Computed values

Task: estimate the DD-r²SCANH with spin-orbit coupling result for Cd2TeSe (P-4m2).
Answer: smallest vertical gap relative to the band gap E<sub>g</sub>, both from DD-r2SCANH 0.00 eV

Q: What does DD-r²SCANH with spin-orbit coupling give for lithium zinc aluminum selenide (LiZn2AlSe4) (I-42m)?
A: The smallest vertical gap relative to the band gap E<sub>g</sub>, both from DD-r2SCANH is 0.00 eV.

Q: What does DD-r²SCANH with spin-orbit coupling give for O<sub>12</sub>P<sub>3</sub>Ti<sub>2</sub>Tl (R-3c)?
A: The smallest vertical gap relative to the band gap E<sub>g</sub>, both from DD-r2SCANH is 0.02 eV.

Task: estimate the DD-r²SCANH with spin-orbit coupling result for Ga<sub>5</sub>InN<sub>6</sub> (P3m1).
Answer: smallest vertical gap relative to the band gap E<sub>g</sub>, both from DD-r2SCANH 0.00 eV

Q: What does DD-r²SCANH with spin-orbit coupling give for Ca4PtO6 (R-3c)?
A: The smallest vertical gap relative to the band gap E<sub>g</sub>, both from DD-r2SCANH is 0.02 eV.

Q: What does DD-r²SCANH give for rutile titania?
A: The smallest vertical gap relative to the band gap E<sub>g</sub>, both from DD-r2SCANH is 0.00 eV.

Q: What does DD-r²SCANH with spin-orbit coupling give for ordered In<sub>0.75</sub>Ga<sub>0.25</sub>P (P-43m)?
A: The smallest vertical gap relative to the band gap E<sub>g</sub>, both from DD-r2SCANH is 0.00 eV.

Task: estimate the DD-r²SCANH result for diaspore (aluminium oxyhydroxide).
Answer: smallest vertical gap relative to the band gap E<sub>g</sub>, both from DD-r2SCANH 0.00 eV